Simulation summary

compound	system	functional	remark	result
splitting of the germanium model compound GeH2(GeH3)-GeH3 at the Ge-Ge bond by the HF2⁻ anion in water	2 further explicit waters, etchant at 1 mol/L, direct path with no adduct	ωB97M-V/SMD//B3LYP-D4	this method missed its lab check; the change with temperature is unreliable; a lower path may exist; ωB97M-V's barriers for Ge and SiGe are far above those from measured etch rates	effective activation Gibbs energy at 80 °C (maximum rise above the lowest preceding minimum, reactants included) 153.8 kJ/mol; common logarithm of the transition-state theory (TST) rate per bond per second in 1 molar etchant at 80 °C -9.9
the aqueous oxidation of the Si-H bond of SiH(GeH3)(OH)-H (a cluster model of SiGe) by HO2⁻	3 further explicit waters, etchant at 1 mol/L, multistep oxidation	ωB97M-V/SMD//B3LYP-D4	this method missed its lab check; the change with temperature is unreliable; probably too high, as this functional overestimates saddles with a long O-O bond	effective activation Gibbs energy at 80 °C (maximum rise above the lowest preceding minimum, reactants included) 64.3 kJ/mol; common logarithm of the transition-state theory (TST) rate per bond per second in 1 molar etchant at 80 °C 3.4
aqueous cleavage of the Ge-Si bond of Ge(OH)2-Si on an edge of a ten-atom cage cut from silicon and capped with H, as on a (100) face, with Si elsewhere (a cluster model of SiGe) by HF	3 further explicit waters, etchant at 1 mol/L, associative path	ωB97M-V/SMD//B3LYP-D4	this method missed its lab check; the change with temperature is unreliable; ωB97M-V's barriers for Ge and SiGe are far above those from measured etch rates	effective activation Gibbs energy at 80 °C (maximum rise above the lowest preceding minimum, reactants included) 138.8 kJ/mol; common logarithm of the transition-state theory (TST) rate per bond per second in 1 molar etchant at 80 °C -7.7
aqueous oxidation of the Si-Si bond of Si(OH)3-SiH2CH3 (a cluster model of carbon-doped silicon) by peracetic acid	3 further explicit waters, etchant at 1 mol/L, multistep oxidation	ωB97M-V/SMD//B3LYP-D4	this method missed its lab check; the change with temperature is unreliable	effective activation Gibbs energy at 80 °C (maximum rise above the lowest preceding minimum, reactants included) 84.4 kJ/mol; common logarithm of the transition-state theory (TST) rate per bond per second in 1 molar etchant at 80 °C 0.4
aqueous cleavage of the Si-Si bond of Si(OH)F-Si on an edge of a ten-atom cage cut from silicon and capped with H, as on a (100) face (a cluster model of silicon) by acid hydrolysis with H3O⁺	3 further explicit waters, etchant at 1 mol/L, associative path	ωB97M-V/SMD//B3LYP-D4	this method missed its lab check; the change with temperature is unreliable; probably too high, as the hydronium must stay beside the bond	effective activation Gibbs energy at 80 °C (maximum rise above the lowest preceding minimum, reactants included) 131.3 kJ/mol; common logarithm of the transition-state theory (TST) rate per bond per second in 1 molar etchant at 80 °C -6.5; effective activation Gibbs energy at 160 °C (maximum rise above the lowest preceding minimum, reactants included) 149.0 kJ/mol; common logarithm of the transition-state theory (TST) rate per bond per second in 1 molar etchant at 160 °C -5.0
reaction of aqueous HF with Ga(OH)2(H2O)-OSn(OH)3 (a model cluster for oxides of In, Ga, Zn or Sn, including IGZO and ITO) that breaks the Ga-O bond	3 further explicit waters, etchant at 1 mol/L, a path on which the metal first binds the new group	ωB97M-V/SMD//B3LYP-D4	this method missed its lab check; the change with temperature is unreliable; the metal has fewer neighbors than in many solids, so may react far more easily than its film; the metal may hold too few waters; ωB97M-V's barriers on metals are below measured ones; forms with a further bridge, which can be much lower, were left out	effective activation Gibbs energy at 80 °C (maximum rise above the lowest preceding minimum, reactants included) 34.3 kJ/mol; common logarithm of the transition-state theory (TST) rate per bond per second in 1 molar etchant at 80 °C 7.8
the aqueous cleavage of the Si-O bond of Si(CH2OH)(OH)2-OSiH3 (a cluster model of a low-k film or a silane's monolayer) by acid hydrolysis with H3O⁺	3 further explicit waters, etchant at 1 mol/L, associative path	ωB97M-V/SMD//B3LYP-D4	this method missed its lab check; the change with temperature is unreliable; probably too high, as the hydronium must stay beside the bond	effective activation Gibbs energy at 80 °C (maximum rise above the lowest preceding minimum, reactants included) 91.2 kJ/mol; common logarithm of the transition-state theory (TST) rate per bond per second in 1 molar etchant at 80 °C -0.6; effective activation Gibbs energy at 160 °C (maximum rise above the lowest preceding minimum, reactants included) 107.5 kJ/mol; common logarithm of the transition-state theory (TST) rate per bond per second in 1 molar etchant at 160 °C 0.0
the aqueous cleavage of the Ge-O bond of Ge(OH)-OGeOH (a cluster model of GeO) by H3PO4	3 further explicit waters, etchant at 1 mol/L, associative path	ωB97M-V/SMD//B3LYP-D4	this method missed its lab check; the change with temperature is unreliable; counts from a minimum that may not be reached; rough, as its top isn't a saddle	ΔG‡(80 °C, largest rise from reactants or any earlier minimum, incl. off-path) 28.8 kJ/mol; common logarithm of the transition-state theory (TST) rate per bond per second in 1 molar etchant at 80 °C 8.6; ΔG‡(160 °C, largest rise from reactants or any earlier minimum, incl. off-path) 46.0 kJ/mol; common logarithm of the transition-state theory (TST) rate per bond per second in 1 molar etchant at 160 °C 7.4
the aqueous cleavage of the In-As bond of In(OH)2(H2O)-AsH2 (a cluster model of InAs) by acid hydrolysis with H3O⁺	no further explicit waters, etchant at 1 mol/L, hydrolysis	ωB97M-V/SMD//B3LYP-D4	this method missed its lab check; the change with temperature is unreliable; the metal has fewer neighbors than in many solids, so may react far more easily than its film; the metal may hold too few waters; with so few waters the barrier may be far off; ωB97M-V's barriers on metals are below measured ones	effective activation Gibbs energy at 80 °C (maximum rise above the lowest preceding minimum, reactants included) 126.6 kJ/mol; common logarithm of the transition-state theory (TST) rate per bond per second in 1 molar etchant at 80 °C -5.9; effective activation Gibbs energy at 160 °C (maximum rise above the lowest preceding minimum, reactants included) 129.6 kJ/mol; common logarithm of the transition-state theory (TST) rate per bond per second in 1 molar etchant at 160 °C -2.7
solution-phase oxidation by HO2⁻ of the Si–Si linkage in SiH(SiH3)2–SiH3 (a cluster mimicking silicon, with water as solvent)	1 further explicit water, etchant at 1 mol/L, multistep oxidation	ωB97M-V/SMD//B3LYP-D4	this method missed its lab check; the change with temperature is unreliable; with so few waters the barrier may be far off	effective activation Gibbs energy at 80 °C (maximum rise above the lowest preceding minimum, reactants included) 38.5 kJ/mol; common logarithm of the transition-state theory (TST) rate per bond per second in 1 molar etchant at 80 °C 7.2
H3PO4-promoted aqueous-phase hydrolysis of the Si-Ge linkage in the Si(GeH3)2(OH)-GeH3 cluster representing SiGe	3 further explicit waters, etchant at 1 mol/L, direct path with no adduct	ωB97M-V/SMD//B3LYP-D4	this method missed its lab check; the change with temperature is unreliable; ωB97M-V's barriers for Ge and SiGe are far above those from measured etch rates	effective activation Gibbs energy at 80 °C (maximum rise above the lowest preceding minimum, reactants included) 108.9 kJ/mol; common logarithm of the transition-state theory (TST) rate per bond per second in 1 molar etchant at 80 °C -3.2; effective activation Gibbs energy at 160 °C (maximum rise above the lowest preceding minimum, reactants included) 127.1 kJ/mol; common logarithm of the transition-state theory (TST) rate per bond per second in 1 molar etchant at 160 °C -2.4
aqueous-phase scission of the aluminum–nitrogen bond in AlCl2(H2O)-NHAl(OH)2(H2O) (a molecular model for AlN) by H3PO4	3 further explicit waters, etchant at 1 mol/L, a path on which the metal first binds the new group	ωB97M-V/SMD//B3LYP-D4	this method missed its lab check; the change with temperature is unreliable; the metal has fewer neighbors than in many solids, so may react far more easily than its film; the metal may hold too few waters; ωB97M-V's barriers on metals are below measured ones; forms with a further bridge, which can be much lower, were left out	effective activation Gibbs energy at 80 °C (maximum rise above the lowest preceding minimum, reactants included) 58.3 kJ/mol; common logarithm of the transition-state theory (TST) rate per bond per second in 1 molar etchant at 80 °C 4.2; effective activation Gibbs energy at 160 °C (maximum rise above the lowest preceding minimum, reactants included) 57.4 kJ/mol; common logarithm of the transition-state theory (TST) rate per bond per second in 1 molar etchant at 160 °C 6.0
the aqueous cleavage of the Si-O bond of SiF3-OSi(OH)3 (a cluster model of SiO2) by F⁻	2 further explicit waters, etchant at 1 mol/L, associative path	ωB97M-V/SMD//B3LYP-D4	this method missed its lab check; the change with temperature is unreliable	effective activation Gibbs energy at 80 °C (maximum rise above the lowest preceding minimum, reactants included) 48.5 kJ/mol; common logarithm of the transition-state theory (TST) rate per bond per second in 1 molar etchant at 80 °C 5.7
the aqueous cleavage of the Ge-Ge bond of Ge(GeH3)(OH)F-GeH3 (a cluster model of germanium) by F⁻	3 further explicit waters, etchant at 1 mol/L, associative path	ωB97M-V/SMD//B3LYP-D4	this method missed its lab check; the change with temperature is unreliable; ωB97M-V's barriers for Ge and SiGe are far above those from measured etch rates	effective activation Gibbs energy at 80 °C (maximum rise above the lowest preceding minimum, reactants included) 131.6 kJ/mol; common logarithm of the transition-state theory (TST) rate per bond per second in 1 molar etchant at 80 °C -6.6
aqueous-phase scission of the silicon–oxygen bond in SiF3-OSiH3 (a molecular model for SiO2) by HF	1 further explicit water, etchant at 1 mol/L, associative path	ωB97M-V/SMD//B3LYP-D4	this method missed its lab check; the change with temperature is unreliable	effective activation Gibbs energy at 80 °C (maximum rise above the lowest preceding minimum, reactants included) 66.5 kJ/mol; common logarithm of the transition-state theory (TST) rate per bond per second in 1 molar etchant at 80 °C 3.0